First-principles data

## amorphous indium-zinc oxide (1:5 In:Zn), Zn atom (bonded to 4 O; 3.07 Å from the defect) at an O vacancy (charge +2; the missing O was bonded to 4 Zn; nearest metals Zn at 1.9 Å, Zn at 2.3 Å, Zn at 2.3 Å, Zn at 2.6 Å and Zn at 3.1 Å)
HSE06 on r²SCAN geometries results
remark: such values missed their lab check; a learned potential made the glass
zinc-67 quadrupolar coupling C_Q: 21.2 MHz

## amorphous InGaZnO4 of low density (4.75 g/cm³), Zn atom (bonded to 5 O at 1.95 to 2.13 Å), defect-free, quenched sample 1
DFT (r2SCAN) results
remark: such values missed their lab check; a learned potential made the glass
zinc-67 quadrupolar coupling C_Q: 18.7 MHz
quadrupole asymmetry parameter η: 0.70